First-principles data

Q: What does r2SCAN give for the Sr4Zn(1 0 1) surface (space group I4/m, No. 87) (3.7 Å thin film)?
A: The average DOS within approximately ±0.2 eV of the Fermi level is 1.149 states/eV per atom.

Task: estimate the r2SCAN+SOC result for the Sc4Ru3Si(1 1 0) surface (space group P4/mmm, No. 123) (9.1 Å thin film).
Answer: average DOS within approximately ±0.2 eV of the Fermi level 0.754 states/eV per atom

Q: What does r2SCAN+SOC give for the Ca6Pt5Au(0 0 1) surface (space group Immm, No. 71) (22.0 Å thin film)?
A: The average DOS within approximately ±0.2 eV of the Fermi level is 0.201 states/eV per atom.

Task: estimate the r2SCAN result for the TiVC(1 1 0) surface (space group I4_1md, No. 109) (4.3 Å thin film).
Answer: average DOS within approximately ±0.2 eV of the Fermi level 0.618 states/eV per atom

Q: What does PBEsol give for Co2Pt2Cu (space group Imm2, No. 44)?
A: The average DOS within approximately ±0.2 eV of the Fermi level is 1.038 states/eV per atom, the spin polarisation near the Fermi level is -60.24 % and the maximum atom-resolved spin moment is 1.810 Bohr magnetons.

Q: What does PBEsol give for PdAuSnBi (space group P3m1, No. 156)?
A: The average DOS within approximately ±0.2 eV of the Fermi level is 0.416 states/eV per atom and the average Fermi velocity is 9.109 10⁵ m/s.

Task: estimate the r2SCAN result for the (101) surface of Pt3Ag2 (space group I4/mmm) (8.3 Å film).
Answer: average DOS within approximately ±0.2 eV of the Fermi level 0.776 states/eV per atom

Q: What does HSEsol give for the Y8FeGa2(1 1 0) surface (space group C2/m, No. 12) (4.8 Å thin film)?
A: The average DOS within approximately ±0.2 eV of the Fermi level is 0.694 states/eV per atom.

Task: estimate the r2SCAN result for ZrAgAl (space group P63/mmc).
Answer: average DOS within approximately ±0.2 eV of the Fermi level 0.848 states/eV per atom

Task: estimate the PBEsol result for the LuAgSn(10-10) surface (space group P6_3mc, No. 186) (8.0 Å thin film).
Answer: average DOS within approximately ±0.2 eV of the Fermi level 0.672 states/eV per atom

Q: What does LDA give for VPd (space group P4/nmm, No. 129)?
A: The average DOS within approximately ±0.2 eV of the Fermi level is 1.042 states/eV per atom.

Q: What does PBEsol give for the Ti3MoRh2(1 1 0) surface (space group P4/mmm, No. 123) (6.6 Å thin film)?
A: The average DOS within approximately ±0.2 eV of the Fermi level is 1.022 states/eV per atom.

Task: estimate the PBEsol result for the V2MoAu(1 0 0) surface (space group P4/nmm, No. 129) (9.2 Å thin film).
Answer: average DOS within approximately ±0.2 eV of the Fermi level 1.011 states/eV per atom

Task: estimate the PBEsol result for the RhCu5(10-10) surface (space group R32, No. 155) (6.4 Å thin film).
Answer: average DOS within approximately ±0.2 eV of the Fermi level 0.602 states/eV per atom

Q: What does PBEsol give for the MgCu5(1 0 0) surface (space group C2/m, No. 12) (11.6 Å thin film)?
A: The average DOS within approximately ±0.2 eV of the Fermi level is 0.356 states/eV per atom.

Q: What does PBEsol give for the WRh8(1 0 0) surface (space group I4/mmm, No. 139) (8.1 Å thin film)?
A: The average DOS within approximately ±0.2 eV of the Fermi level is 1.170 states/eV per atom.

Q: What does r2SCAN give for the IrInO4(0 0 1) surface (space group P2/c, No. 13) (7.9 Å thin film)?
A: The average DOS within approximately ±0.2 eV of the Fermi level is 0.600 states/eV per atom.

Q: What does r2SCAN+rVV10 give for the (110) surface of Ta2Ni3 (space group P4/nmm) (4.4 Å film)?
A: The average DOS within approximately ±0.2 eV of the Fermi level is 0.658 states/eV per atom.

Task: estimate the LDA result for the NiAu2Zn2(0 0 1) surface (space group C2/m, No. 12) (5.3 Å thin film).
Answer: average DOS within approximately ±0.2 eV of the Fermi level 0.381 states/eV per atom

Q: What does SCAN+rVV10 give for the (001) surface of CaMg4Pd2 (space group P42/mnm) (8.8 Å film) (remark: doubtful)?
A: The average DOS within approximately ±0.2 eV of the Fermi level is 0.538 states/eV per atom.

Q: What does LDA (VWN) give for a film with its surfaces parallel to the (10-10) planes of Y2Pt4InAl (~8 Å thick, outermost Pt replaced by Ag)?
A: The average DOS within approximately ±0.2 eV of the Fermi level is 0.589 states/eV per atom.

Task: estimate the r2SCAN result for the (001) surface of Pd8AuIn2 (space group Immm) (6.0 Å film).
Answer: average DOS within approximately ±0.2 eV of the Fermi level 0.848 states/eV per atom

Q: What does PBEsol give for SrRhZnIn (space group R3m, No. 160)?
A: The average DOS within approximately ±0.2 eV of the Fermi level is 0.706 states/eV per atom, the average Fermi velocity is 3.509 10⁵ m/s, the VRH shear modulus G is 20.54 GPa, the isotropic Young's modulus in the Voigt–Reuss–Hill (VRH) scheme is 54.97 GPa, the C11 is 100.5 GPa and the C12 is 58.06 GPa.

Q: What does TASK give for the CeRu2P2(1 0 0) surface (space group I4/mmm, No. 139) (6.0 Å thin film) (remark: doubtful: the cell's symmetry or starting geometry may have kept it from a lower structure)?
A: The average DOS within approximately ±0.2 eV of the Fermi level is 1.250 states/eV per atom.

Q: What does PBEsol give for a film with its surfaces parallel to the (110) planes of TaNbVW (~11 Å thick, outermost Nb replaced by Ti)?
A: The average DOS within approximately ±0.2 eV of the Fermi level is 1.389 states/eV per atom.

Task: estimate the N12-SX result for a film with its surfaces parallel to the (001) planes of BaSnCuSe3 (ca. 9 Å thick, in the ordered crystal's own setting, outermost Se sites occupied by Te).
Answer: average DOS within approximately ±0.2 eV of the Fermi level 0.191 states/eV per atom

Q: What does r2SCAN+SOC give for the Y3C(11-20) surface (space group R-3m, No. 166) (8.9 Å thin film)?
A: The average DOS within approximately ±0.2 eV of the Fermi level is 0.996 states/eV per atom.

Task: estimate the SG4 result for LaPt2PdSi2 (space group P-3m1, No. 164).
Answer: average DOS within approximately ±0.2 eV of the Fermi level 0.455 states/eV per atom

Q: What does r2SCAN+SOC give for the Nb7Rh6(10-11) surface (space group R-3m, No. 166) (8.9 Å thin film)?
A: The average DOS within approximately ±0.2 eV of the Fermi level is 1.110 states/eV per atom.

Q: What does PBEsol give for Pd2InAl (space group P4/mmm)?
A: The average DOS within approximately ±0.2 eV of the Fermi level is 0.335 states/eV per atom, the VRH shear modulus G is 45.79 GPa, the isotropic Young's modulus in the Voigt–Reuss–Hill (VRH) scheme is 124.5 GPa, the C11 is 189.4 GPa, the C12 is 132.6 GPa and the C13 is 124.9 GPa.

Q: What does BEEF-vdW give for the WNiSi(0 0 1) surface (space group Pnma, No. 62) (6.9 Å thin film)?
A: The average DOS within approximately ±0.2 eV of the Fermi level is 0.549 states/eV per atom.

Task: estimate the LDA result for the SrIr2Si2(1 0 0) surface (space group I4/mmm, No. 139) (4.1 Å thin film).
Answer: average DOS within approximately ±0.2 eV of the Fermi level 0.625 states/eV per atom